Computed values

At the r2SCAN+U level, FeMnSiO$_{4}$ (Pnma) shows a density of 4.27 g/cm³ and an energy above competing phases of 8 meV/atom. In the lab, FeMnSiO4 (Pnma) shows a density of 4.249 g/cm³ (olivine, 298 K, X-ray diffraction).
According to r2SCAN+rVV10, with independent particles, Bi$_{4}$Tl$_{7}$Cs$_{3}$ (Immm) has a film's extinction coefficient k at 248 nm of 1.92 and a film's refractive index n at 248 nm of 1.06.
According to r2SCAN, averaged at 300 K, over all directions, Ga$_{2}$Se$_{5}$ (C2/c) has a mean hole mass of 1.06 mₑ.
At the DFT (r2SCAN) level, Y2Be2SiO7 (P-421m) shows an electronic permittivity by r2SCAN of 3.39.
According to r2SCAN+DMFT at 600 K with a fixed double counting, paramagnetic, from the conductivity under 0.5 eV, TiMo3Mn2B4 (Amm2) has a plasma energy of the conductivity under 0.5 eV by DMFT of 4.74 eV.
At the DFT (r2SCAN) level, the (010) surface of Ta5V (Cmmm) shows a work function of 4.8 eV.
According to DFT (r2SCAN), Ti$_{5}$HfN$_{5}$ (C2/m) has a shear modulus of 142 GPa and a Young's modulus of 357 GPa.
At the hybrid DFT (HSE06) level, 2H-CuScO2 (P63/mmc) shows a calculated band gap of 3.7 eV. In experiments on CuScO2 (phase not stated), the optical gap is 3.3 eV.
At the DFT (r2SCAN) level, Rh$_{2}$LaGeP (P4/nmm) shows a resistivity at 300 K of a square wire 8 nm wide in r2SCAN, with any correction for spin-orbit coupling of 54.1 μΩ cm, a Drude lifetime of the electrons at 300 K in r2SCAN, with any correction for spin-orbit coupling of 6.4 fs, a phonon-limited resistivity at 77 K by Ziman's formula in r2SCAN, with any correction for spin-orbit coupling of 8.74 μΩ cm, a plasma energy in r2SCAN, with any correction for spin-orbit coupling of 3.80 eV, a rise of the phonon-limited resistivity with temperature at 300 K of 0.361 % per K and a ratio of the highest to the lowest resistivity by direction in r2SCAN, with any correction for spin-orbit coupling of 2.88.
At the AMSET without the carriers' screening of phonons (r2SCAN's bands fitted to HSE06's, with spin-orbit coupling) level, MgAg$_{2}$SiTe$_{4}$ (I$\bar{4}$2m) shows a mobility of electrons at 600 K by AMSET of 123 cm²/(V s), a peak power factor with electrons at 600 K by AMSET of 8.6 μW/(cm K²), a Seebeck coefficient with 10¹⁹ electrons per cm³ at 600 K by AMSET of -240 μV/K, a peak figure of merit with electrons at 600 K for an assumed lattice of 0.38, a mobility of electrons at 600 K by AMSET along the second-best axis of 128 cm²/(V s) and a rate at which polar phonons scatter electrons in the pure crystal at 600 K of 47.0 per ps.
At the Boltzmann transport with scattering in proportion to the density of states (r2SCAN's bands fitted to HSE06's, with spin-orbit coupling) level, AlCuTe$_{2}$ (I$\bar{4}$2d) (temperature: 900, bands: hse06, doping: 19) shows a Seebeck coefficient with 10¹⁹ electrons per cm³ at 900 K, with scattering in proportion to the density of states of -304 μV/K and a Seebeck coefficient with 10¹⁹ holes per cm³ at 900 K, with scattering in proportion to the density of states of 345 μV/K.
According to r2SCAN+rVV10, tetragonal NbDyO$_{4}$ has an energy of formation of -3.5 eV/atom.
At the phonons alone in r2SCAN, at 300 K level, Nb$_{3}$ScC$_{4}$ (Cmmm) shows a mean free path of electrons at 300 K in r2SCAN, with any correction for spin-orbit coupling of 4.6 nm and a phonon-limited resistivity at 300 K of 28.23 μΩ cm.
According to DFT (r2SCAN), Cu$_{2}$SrO$_{2}$ (I4$_{1}$/amd) has a volume of 15 Å³/atom.
According to DFT (r2SCAN), Al$_{2}$Co$_{15}$Pr$_{2}$ (R$\bar{3}$m) has a bulk modulus of 145 GPa.
At the DFT (r2SCAN) level, a Gd$_{2}$O$_{2}$Se(01$\bar{1}$1) slab (P$\bar{3}$m1) shows a surface energy of 0.7 J/m2.
At the r2SCAN+rVV10, quasi-harmonic to first order level, AlLa$_{3}$O (Pm$\bar{3}$m) shows a thermal pressure coefficient at 300 K by r2SCAN of 2.02 MPa/K, a mean Grüneisen parameter at 300 K by r2SCAN with dispersion forces of 1.30 and a mean linear thermal expansion at 300 K by r2SCAN with dispersion forces of 9.47 10⁻⁶/K.
According to Meep, on r2SCAN with the gap of HSE06, Pb5TeO8 (P21/c) has an efficiency of a flat lens's zone at 532 nm of 49.5 %.
According to DFT (r2SCAN), P4Se5 (P21) has an electronic permittivity by r2SCAN of 6.31.
According to DFT (r2SCAN), TaV2C (Cmcm) has a phonon-limited resistivity at 300 K along the best direction in r2SCAN of 13.39 μΩ cm.
According to a learned potential, harmonic, on a structure that the potential relaxed and DFT didn't, Ho$_{3}$N$_{2}$ (P$\bar{3}$m1) (element: Ho) has a lowest optical phonon at Γ (negative if imaginary) by a learned potential of 74 cm⁻¹, a highest phonon at Γ without the LO shift by a learned potential of 447 cm⁻¹, a lowest phonon among the waves that double the cell (negative if imaginary) by a learned potential of 21 cm⁻¹, a most imaginary phonon (negative, or 0 if there is none) by a learned potential of 0 cm⁻¹, a top of the phonon spectrum by a learned potential of 478 cm⁻¹ and a mean phonon frequency by a learned potential of 236 cm⁻¹.
According to DFT (r2SCAN), ZnGa3ON3 (Pmn21) has a bulk modulus of 184 GPa.
According to DFT (r2SCAN), YMn8Fe4 (Cm) has a calculated band gap of 0.0 eV.
At the DFT (r2SCAN) level, Zn$_{3}$Au$_{5}$Ba$_{2}$ (Ibam) shows a density of 10.49 g/cm³, an energy above competing phases of 37 meV/atom, a cohesive energy of 3.11 eV/atom and a states at Fermi level of 0.39 per eV per atom.